Simulation summary

Compound & System & Functional & Remark & Result \\
\hline
a-SiO2 with a surface fluorine concentration of 4.1 at./nm² & etch step (*O)2SiF2 + ClF3(g) → (*O)SiF3 + *OClF2 (ClF3 breaking the Si-O back bond; once the site has reacted with 1 HF), Si site, starting coordination 2 F (1.56, 1.57 Å) + 2 O (1.60, 1.60 Å), rupture of the 1.60 Å bond, lateral cell area 1.45 nm² & r²SCAN+rVV10 & one patch of a glass that a learned potential made; one site of one small amorphous model; the surface is metastable, as it has a lower form; charges from the smooth valence density & Bader charge of the reacting Si atom at the transition state 3.29 e; Bader charge of the reacting O atom at the transition state -1.37 e; Bader charge of the reacting Cl atom at the transition state 1.28 e; Bader charge of the reacting F atom at the transition state -0.77 e \\
β-Si3N4(0001) with 6.0 NH2 and 6.0 NH per nm² & etch step (*N)2(*NH)Si(CH3) + H2O(g) → (*N)2(*NH)Si(OH) + CH4(g) (H2O replacing CH3), 1.50 nm² cell & r²SCAN+rVV10 & the saddle may be that of another motion; charges from the smooth valence density & Bader charge of the reacting Si atom at the transition state 2.93 e; Bader charge of the reacting C atom at the transition state -0.04 e; Bader charge of the reacting O atom at the transition state -1.33 e; Bader charge of the reacting H atom at the transition state 0.11 e \\